[r2SCAN] AlInO (space group No. 6): formation energy from the elements = -1.76 eV/atom
[r2SCAN] In3CuSi2 (space group No. 1): formation energy from the elements = 0.02 eV/atom
[r2SCAN] Al8Cu23Mg (space group No. 225): formation energy from the elements = -0.18 eV/atom
[r2SCANh] ZnMg2O3 (space group No. 160): formation energy from the elements = -2.47 eV/atom
[r2SCAN] Ga2SiN3 (space group No. 157): formation energy from the elements = -0.71 eV/atom
[r2SCAN] ZnSr2SiS5 (space group No. 14): formation energy from the elements = -1.54 eV/atom
[r2SCAN+rVV10] Au2CoTe5 (space group No. 164): formation energy from the elements = -0.04 eV/atom
[r2SCAN+rVV10] Bi2SbO2S2F (space group No. 107): formation energy from the elements = -1.20 eV/atom
[r2SCAN] Rh2Sb (space group No. 225): formation energy from the elements = -0.36 eV/atom
[r2SCAN+rVV10] In2S3 (space group No. 9), spin-unpolarized: formation energy from the elements = -0.71 eV/atom [measured: In2S3 (I41/amd): formation enthalpy = -356 kJ/mol]
[r2SCAN+U+rVV10] WSnCoO6 (space group No. 2): formation energy from the elements = -1.96 eV/atom
[r2SCAN] CoYGe (space group No. 129): formation energy from the elements = -0.65 eV/atom
[r2SCAN] Cu2PtTi (space group No. 25): formation energy from the elements = -0.39 eV/atom
[r2SCAN] Ti3VRu8Ge3Si (space group Pm-3m): formation energy from the elements = -0.73 eV/atom
[r2SCAN+rVV10] Bi4SnCr2 (space group No. 164): formation energy from the elements = 0.06 eV/atom
[r2SCAN] Mo2MgCaN4 (space group No. 11): formation energy from the elements = -0.88 eV/atom
[r2SCAN+U] RbAgFeF6 (space group P-421m): formation energy from the elements = -2.30 eV/atom
[r2SCAN] Zr3O (space group P6322): formation energy from the elements = -1.51 eV/atom
[r2SCAN+rVV10] Ga3RhP2 (space group No. 12): formation energy from the elements = -0.52 eV/atom
[r2SCAN+U] PdNiF4 (space group No. 30): formation energy from the elements = -1.84 eV/atom
[r2SCAN+U] Ti2MnGeO6 (space group No. 1): formation energy from the elements = -2.54 eV/atom
[r2SCAN] ZrPdCa2O6 (space group No. 11): formation energy from the elements = -2.62 eV/atom
[r2SCAN] CrMo2V (space group No. 225): formation energy from the elements = 0.01 eV/atom
[r2SCAN] AlInLa2 (space group No. 225): formation energy from the elements = -0.50 eV/atom